Simulation summary

Task: estimate the HSE06 + spin-orbit coupling result for the GaN/In0.25Al0.125Ga0.625N heterojunction on a (0001) GaN substrate.
Answer: conduction band offset ΔEc (positive if lower in GaN) -0.527 eV, computed energy gap of GaN 3.223 eV and computed energy gap of In0.25Al0.125Ga0.625N 2.449 eV

Q: What does r²SCAN+rVV10 give for Na2Te(111) covered by Ti(0001) (remark: this method failed a lab check: work of separation)?
A: The interfacial work of separation is 0.86 J/m2.

Q: What does HSE06 + spin-orbit coupling give for the AlAs0.0625Sb0.9375/GaSb heterojunction on a (110) GaSb substrate?
A: The conduction band offset ΔEc (positive if lower in AlAs0.0625Sb0.9375) is -0.413 eV, the valence band offset ΔEv (positive if lower in GaSb) is -0.475 eV, the computed energy gap of AlAs0.0625Sb0.9375 is 1.481 eV and the computed energy gap of GaSb is 0.593 eV.

Task: estimate the r²SCAN with HSE06 band edges result for the a-ZrO2/crystalline Hf3TiN4 interface, interfacial oxygen 4.5 nm⁻² (remark: a learned potential made the glass; doubtful).
Answer: hole barrier height 3.868 eV

Q: What does r²SCAN+rVV10 give for Mo(100) covered by tetragonal ZrO2(001) (remark: this method missed its lab check)?
A: The film material's bulk static relative permittivity normal to the interface is 18.1 and the optical dielectric constant of the film's bulk crystal along the film normal is 4.73.

Q: What does r²SCAN+rVV10 give for N-terminated Ta2N(11−21) (ε-Fe2N structure) covered by Rh(001)?
A: The film–substrate separation is 1.39 angstrom.

Q: What does r²SCAN with HSE06 band edges give for LaB6 on Si(111) (remark: this method failed its lab check)?
A: The electron barrier height is 0.46 eV and the hole barrier height is 0.66 eV.

Task: estimate the r²SCAN+rVV10 result for P63/mmc Ru(10-10) on R-3m KBiS2(10-14) (remark: this method failed a lab check: work of separation).
Answer: interfacial work of separation 2.34 J/m2

Task: estimate the r²SCAN+rVV10 result for Ba2Bi2O5(100) covered by PtCoO2(0001) (remark: this method failed a lab check: work of separation).
Answer: interfacial work of separation 2.17 J/m2

Q: What does HSE give for a film of ZnTe(110) on CuAlTe2(110)?
A: The valence band offset ΔEv (positive if lower in CuAlTe2) is -0.23 eV.

Q: What does r²SCAN+rVV10 with HSE06 band edges give for a film of FeSi(110) on CuAlTe2(110)?
A: The valence band offset ΔEv (positive if lower in CuAlTe2) is 0.33 eV and the conduction band offset ΔEc (positive if lower in CuAlTe2) is -0.33 eV.

Task: estimate the r²SCAN+rVV10 result for P63/mmc V2AlC(0001) on P4mm PbTiO3(100) (remark: this method failed a lab check: work of separation).
Answer: interfacial work of separation 2.80 J/m2

Task: estimate the r²SCAN+rVV10 result for TaAs(101) covered by hexagonal La(0001).
Answer: interfacial work of separation 3.30 J/m2, shortest distance across the interface 2.88 angstrom and contact potential difference Φ(La) − Φ(TaAs) -2.07 eV

Q: What does r²SCAN+rVV10 give for NbB(111) (CrB structure) covered by Ag(111)?
A: The interfacial work of separation is 2.42 J/m2, the min(W_sep, 2γ_metal) is 2.42 J/m2, the θc is 18 deg and the film–substrate separation is 2.20 angstrom.

Task: estimate the HSE06 + spin-orbit coupling result for the Ge/Al0.8125Ga0.1875As heterojunction on a (110) GaAs substrate.
Answer: valence band offset ΔEv (positive if lower in Al0.8125Ga0.1875As) 1.132 eV, computed energy gap of Ge 0.711 eV and computed energy gap of Al0.8125Ga0.1875As 1.961 eV

Task: estimate the r²SCAN+rVV10 with HSE06 band edges result for a film of AgIn5Se8(001) on AlInP2(100) [zincblende (110)].
Answer: valence band offset ΔEv (positive if lower in AlInP2) -0.02 eV and conduction band offset ΔEc (positive if lower in AlInP2) -1.03 eV